rev-vdW-DF2//r2SCAN+rVV10 run on amorphous SiO₂ surface with an OH density of 4.1 nm⁻², bis(ethylcyclopentadienyl)ruthenium adsorbed on a full inhibitor layer of phenylphosphonic acid (bound by PhPO3H2 + OH* → PC6H6O3* + H2O; 3.4 per nm²), less one molecule per cell,, 1.45 nm² cell (remark: not checked against measurements; one patch of a glass that a learned potential made; the slab has a lower form) finished: molecular adsorption energy (negative if bound) = -0.76 eV
optB88-vdW//r2SCAN+rVV10 run on bare Ru(0001), reaction [C3H5O]* + Ru(tmm)(CO)3 → [C3H5O]Ru(tmm)(CO)2* + CO (Ru(tmm)(CO)3 = tricarbonyl(trimethylenemethane)ruthenium) at a full inhibitor layer of acetone (bound by acetone → C3H5O* + ½ H2; 4.4 per nm²), 1.57 nm² cell (remark: not checked against measurements; from a constrained structure, not a true saddle) finished: transition-state energy (relative to the separated reactants) = 1.41 eV, activation barrier (from the adsorbed state) = 2.25 eV
r2SCAN+rVV10 run on amorphous HfO2 with 6.7 OH per nm², reaction O-H* + ZnEt2 → O-ZnEt* + C2H6 (ZnEt2 = diethylzinc) at a full inhibitor layer of (dimethylamino)trimethylsilane (bound by SiMe3(NMe2) + H* → SiC3H9* + C2H7N; 2.5 per nm²), less one molecule per cell,, 1.19 nm² cell (remark: one patch of a glass that a learned potential made) finished: reacting H-C distance at the transition state = 1.43 Å, reacting Zn-O distance at the transition state = 2.79 Å, reacting O-H distance at the transition state = 1.23 Å, reacting Zn-C distance at the transition state = 2.12 Å
transition-state theory on rev-vdW-DF2//r2SCAN+rVV10 run on bare W(110), reaction [C4H9S]* + AlMe2(OiPr) → Me* + [C4H9S]AlMe(OiPr) (AlMe2(OiPr) = isopropoxodimethylaluminium) at a full inhibitor layer of butanethiol (bound by BuSH → C4H9S* + ½ H2; 6.1 per nm²), less one molecule per cell,, 1.48 nm² cell, gas at 10 Pa (remark: not checked against measurements; from a constrained structure, not a true saddle; the reference layer relaxed to a lower form; with estimated vibrations) finished: log10 of the net rate per site in s⁻¹, ignoring competing reactions (150 °C) = -14.4, log10 of the net rate per site in s⁻¹, ignoring competing reactions (250 °C) = -10.7, log10 of the net rate per site in s⁻¹, ignoring competing reactions (350 °C) = -8.3
rev-vdW-DF2//r2SCAN+rVV10 run on bare TiN(100), reaction AlHMe2 → C2H6Al* + H* (by C-H scission, on the surface's metal atoms; AlHMe2 = hydridodimethylaluminium) at a full inhibitor layer of aniline (bound by aniline → C6H6N* + ½ H2; 4.5 per nm²), less one molecule per cell,, 1.78 nm² cell (remark: not checked against measurements) finished: transition-state energy (relative to the separated reactants) = 0.63 eV, activation barrier (from the adsorbed state) = 2.32 eV, shift of the transition-state energy by the inhibitor (inhibited less uninhibited surface, each at its best site) = 1.02 eV, reaction energy (from the separated reactants to the adsorbed products) = -0.40 eV